First-principles data

1. gaseous TiC10H27N3Si in the saturated vapor over solid Ti2(C6H15NSi)2(NMe2)4 (C6H15NSi has SMILES CC[Si]([N-2])(CC)CC), molecular crystal, sp. gr. P21/c, Z(primitive) = 2: rev-vdW-DF2 (remark: this method missed its lab check on differences between like compounds; melting and decomposition are ignored; this method overstates metal-organics' vapor pressures, on average over tenfold; this functional's sublimation energies depend on the pseudopotentials) mole fraction at T(P_vap = 1 Torr) 1.4e-12
2. gaseous ZrC20H40O5 in the saturated vapor over solid Zr2(thd)2(OiPr)6, molecular crystal, space group P-1, 1 formula unit per primitive cell, an ordered model of a disordered crystal: rev-vdW-DF2 (remark: this method missed its lab check on differences between like compounds; melting and decomposition are ignored; this method overstates metal-organics' vapor pressures, on average over tenfold; a very soft mode may overstate the entropy and pressure; this functional's sublimation energies depend on the pseudopotentials) mole fraction at T(P_vap = 1 Torr) 0.91
3. gaseous Al2(NEt2)2(tBu)2Cl2 in the saturated vapor over solid Al2(NEt2)2(tBu)2Cl2, molecular crystal, space group P-1, 1 formula unit per primitive cell, hypothetical packing copied from the Ga analogue: PBE0-D4//rev-vdW-DF2 (remark: the same calculation in rev-vdW-DF2 missed its lab check on differences between like compounds; melting and decomposition are ignored; this method overstates metal-organics' vapor pressures, on average over tenfold) mole fraction at T(P_vap = 1 Torr) 1
4. gaseous GaC7H17O2 in the saturated vapor over solid Ga2(mmp)2(Me)4, molecular crystal, sp. gr. P21/c, Z(primitive) = 2, assumed isotypic with the In analogue: r2SCAN-D4//rev-vdW-DF2 (remark: the same calculation in rev-vdW-DF2 missed its lab check on differences between like compounds; melting and decomposition are ignored; this method overstates metal-organics' vapor pressures, on average over tenfold) mole fraction at T(P_vap = 1 Torr) 0.00037
5. gaseous Al2(NiPr2)2H4 in the saturated vapor over solid Al2(NiPr2)2H4, molecular crystal, sp. gr. C2/c, Z(primitive) = 2: r2SCAN+rVV10//rev-vdW-DF2 (remark: the same calculation in rev-vdW-DF2 missed its lab check on differences between like compounds; melting and decomposition are ignored; a very soft mode may overstate the entropy and pressure) mole fraction at T(P_vap = 1 Torr) 1
6. gaseous CuC14H25N2O in the saturated vapor over solid Cu2(C14H25N2O)2 (C14H25N2O has SMILES COC(=NC1CCCCC1)[N-]C1CCCCC1), molecular crystal, sp. gr. P21/c, Z(primitive) = 2: PBE0-D4//rev-vdW-DF2 (remark: the same calculation in rev-vdW-DF2 missed its lab check on differences between like compounds; melting and decomposition are ignored; this method overstates metal-organics' vapor pressures, on average over tenfold; a very soft mode may overstate the entropy and pressure) mole fraction at T(P_vap = 1 Torr) 2.7e-20
7. gaseous LaC12H42N3Si6 in the saturated vapor over solid La2(C4H14NSi2)6 (C4H14NSi2 has SMILES C[SiH](C)[N-][SiH](C)C), molecular crystal, sp. gr. P1̄, Z(primitive) = 2: rev-vdW-DF2 (remark: this method missed its lab check on differences between like compounds; melting and decomposition are ignored; this method overstates metal-organics' vapor pressures, on average over tenfold; this functional's sublimation energies depend on the pseudopotentials) mole fraction at T(P_vap = 1 Torr) 1
8. gaseous In2(C7H17N2O)2(Me)4 in the saturated vapor over solid In2(C7H17N2O)2(Me)4 (C7H17N2O has SMILES CN(C)CC([O-])CN(C)C), molecular crystal, space group P-1, 1 formula unit per primitive cell, an ordered model of a disordered crystal: rev-vdW-DF2 (remark: this method missed its lab check on differences between like compounds; melting and decomposition are ignored; this method overstates metal-organics' vapor pressures, on average over tenfold; a very soft mode may overstate the entropy and pressure; this functional's sublimation energies depend on the pseudopotentials) mole fraction at T(P_vap = 1 Torr) 0.91
9. gaseous Hf2Cl8 in the saturated vapor over solid HfCl4, 1D chain structure, P2/c, 2 f.u. per primitive cell: PBE0-D4//rev-vdW-DF2 (remark: the same calculation in rev-vdW-DF2 missed its lab check on differences between like compounds; melting and decomposition are ignored) mole fraction at T(P_vap = 1 Torr) 7.5e-06
10. gaseous NbCl4F in the saturated vapor over solid Nb4Cl16F4, molecular solid, space group: P1̄, formula units per primitive cell: 1: rev-vdW-DF2 (remark: this method missed its lab check on differences between like compounds; melting and decomposition are ignored; this functional's sublimation energies depend on the pseudopotentials) mole fraction at T(P_vap = 1 Torr) 1
11. gaseous CuC3F5O2 in the saturated vapor over solid Cu4(C3F5O2)4 (C3F5O2 has SMILES O=C([O-])C(F)(F)C(F)(F)F), molecular solid, space group P1̄, 2 f.u. per primitive cell, ordered approximation to the disordered crystal: r2SCAN-D4//rev-vdW-DF2 (remark: the same calculation in rev-vdW-DF2 missed its lab check on differences between like compounds; melting and decomposition are ignored; this method overstates metal-organics' vapor pressures, on average over tenfold; the crystal's bond lengths may be wrong, to judge by measurements; a very soft mode may overstate the entropy and pressure) mole fraction at T(P_vap = 1 Torr) 4.9e-15
12. gaseous Zn2(C10H24N3O)2(Me)2 in the saturated vapor over solid Zn2(C10H24N3O)2(Me)2 (C10H24N3O has SMILES CN(C)CC([O-])(CN(C)C)CN(C)C), molecular crystal, sp. gr. P21/c, Z(primitive) = 2: r2SCAN-D4//rev-vdW-DF2 (remark: the same calculation in rev-vdW-DF2 missed its lab check on differences between like compounds; melting and decomposition are ignored; this method overstates metal-organics' vapor pressures, on average over tenfold) mole fraction at T(P_vap = 1 Torr) 0.98
13. gaseous NbCl5 in the saturated vapor over solid Nb2Cl10, molecular crystal, sp. gr. C2/m, Z(primitive) = 3: PBE0-D4//rev-vdW-DF2 (remark: the same calculation in rev-vdW-DF2 missed its lab check on differences between like compounds; melting and decomposition are ignored) mole fraction at T(P_vap = 1 Torr) 1
14. gaseous Sb2Cl10 in the saturated vapor over solid Sb2Cl10 (SMILES [Cl][Sb-]1([Cl])([Cl])([Cl])[Cl+][Sb-]([Cl])([Cl])([Cl])([Cl])[Cl+]1), molecular crystal, sp. gr. P21/c, Z(primitive) = 4: r2SCAN-D4//rev-vdW-DF2 (remark: the same calculation in rev-vdW-DF2 missed its lab check on differences between like compounds; melting and decomposition are ignored) mole fraction at T(P_vap = 1 Torr) 7.9e-07
15. gaseous AlC6H16NO in the saturated vapor over solid Al2(C4H10NO)2(Me)4 (C4H10NO has SMILES CNCCC[O-]), molecular crystal, sp. gr. P21/c, Z(primitive) = 2: r2SCAN-D4//rev-vdW-DF2 (remark: the same calculation in rev-vdW-DF2 missed its lab check on differences between like compounds; melting and decomposition are ignored; this method overstates metal-organics' vapor pressures, on average over tenfold) mole fraction at T(P_vap = 1 Torr) 0.41
16. gaseous ZnC10H15 in the saturated vapor over solid Zn2(C5Me5)2, molecular crystal, sp. gr. P1̄, Z(primitive) = 2: rev-vdW-DF2 (remark: this method missed its lab check on differences between like compounds; melting and decomposition are ignored; this method overstates metal-organics' vapor pressures, on average over tenfold; a very soft mode may overstate the entropy and pressure; this functional's sublimation energies depend on the pseudopotentials) mole fraction at T(P_vap = 1 Torr) 6.4e-12
17. gaseous ZrCl4 in the saturated vapor over solid ZrCl4, 1D chain structure, P2/c, 2 f.u. per primitive cell: PBE0-D4//rev-vdW-DF2 (remark: the same calculation in rev-vdW-DF2 missed its lab check on differences between like compounds; melting and decomposition are ignored) mole fraction at T(P_vap = 1 Torr) 1
18. gaseous ZrC10H30N6Si in the saturated vapor over solid Zr2(C6H18N4Si)2(NMe2)4 (C6H18N4Si has SMILES CN(C)[Si]([N-2])(N(C)C)N(C)C), molecular crystal, space group C2/c, 2 formula units per primitive cell: rev-vdW-DF2 (remark: this method missed its lab check on differences between like compounds; melting and decomposition are ignored; this method overstates metal-organics' vapor pressures, on average over tenfold; this functional's sublimation energies depend on the pseudopotentials) mole fraction at T(P_vap = 1 Torr) 1.5e-12